{"compound": "tetragonal CuO₄I", "space_group": "I4̄2m", "system": "using the AgO₄I cell parameters", "method": "r2SCAN+rVV10", "remark": "doubtful", "electronic density of states near the Fermi level (within about 0.2 eV) [states/eV per atom]": 0.193}